Computed values

Q: What does PBE give for a neutral C vacancy (site 2 of 2) in GeSi5C2 (space group Pmm2, no. 25) (calculated in a cell of 32 atoms)?
A: The density of states within about 0.4 eV of the Fermi level is 0.165 states/eV per atom.

Task: estimate the revTPSS result for a Ge dopant on a Si site (site 2 of 2) in Ti2TaNbSi4 (space group Pmmm, no. 47) (1 in every 16 substituted).
Answer: density of states within about 0.4 eV of the Fermi level 0.499 states/eV per atom

Q: What does r2SCAN give for rutile iridium oxide?
A: The density of states within about 0.4 eV of the Fermi level is 0.461 states/eV per atom.

Task: estimate the LDA result for a two-dimensional crystal of NbMoS4 (remark: doubtful).
Answer: density of states within about 0.4 eV of the Fermi level 0.468 states/eV per atom